LiMn2Te3 (Imm2, orthorhombic) | r2SCAN | bulk elastic modulus: 30 GPa
InGaSe3 (P3m1, trigonal) | r2SCAN+rVV10 | bulk elastic modulus: 37 GPa